According to DFT-HSE06, the (010) face of V3Al (Cmmm) (8.5-Å-thick slab) has a near-Fermi-level density of states (DOS, window half-width ≈ 0.2 eV) of 0.673 states/eV per atom.
At the r2SCAN+SOC level, the (100) face of Pd8AuZn2 (C2/m) (13.1-Å-thick slab) shows a near-Fermi-level density of states (DOS, window half-width ≈ 0.2 eV) of 0.853 states/eV per atom.
According to DFT-PBEsol, a (101) film of Mg5PdAg4 (about 13 Å thick ({510} on the underlying cubic axes), with Cu for the outermost Ag) has a near-Fermi-level density of states (DOS, window half-width ≈ 0.2 eV) of 0.331 states/eV per atom.
At the HSEsol level, the (100) face of titanium monosilicide (Cmmm) (12.6-Å-thick slab) (remark: doubtful) shows a near-Fermi-level density of states (DOS, window half-width ≈ 0.2 eV) of 0.402 states/eV per atom.
At the r2SCAN+SOC level, the (010) surface of ScTa2Ru (Immm) (6.7 Å film) shows a near-Fermi-level density of states (DOS, window half-width ≈ 0.2 eV) of 1.001 states/eV per atom.
According to HSE03, the (100) surface of WCoPt2 (I4/mmm) (5.7 Å film) (remark: doubtful) has a near-Fermi-level density of states (DOS, window half-width ≈ 0.2 eV) of 0.381 states/eV per atom and a spin polarisation of the electronic states near the Fermi level of 0.05 %.
At the DFT-r2SCAN level, LaYAsSb (R3m) shows a near-Fermi-level density of states (DOS, window half-width ≈ 0.2 eV) of 0.096 states/eV per atom.
According to DFT-HSE06, BaPtGa3 (I4mm) has a near-Fermi-level density of states (DOS, window half-width ≈ 0.2 eV) of 0.410 states/eV per atom.
According to DFT-r2SCAN, LaNiRuGe2 (I-4m2) has a near-Fermi-level density of states (DOS, window half-width ≈ 0.2 eV) of 0.522 states/eV per atom.
According to DFT-r2SCAN, the (11-20) face of Co3Zn (R-3m) (5.0-Å-thick slab) has a near-Fermi-level density of states (DOS, window half-width ≈ 0.2 eV) of 0.580 states/eV per atom, a spin polarisation of the electronic states near the Fermi level of -52.96 % and a largest atomic spin magnetic moment of 2.050 μ_B.
According to DFT-PBEsol, the (110) face of Ti3In (Fm-3m) (6.9-Å-thick slab) has a near-Fermi-level density of states (DOS, window half-width ≈ 0.2 eV) of 1.377 states/eV per atom and a spin polarisation of the electronic states near the Fermi level of 0.71 %.
At the AM05 level, the (110) face of Heusler MnCu2In (8.6-Å-thick slab) shows a near-Fermi-level density of states (DOS, window half-width ≈ 0.2 eV) of 0.479 states/eV per atom and a largest atomic spin magnetic moment of 4.014 μ_B.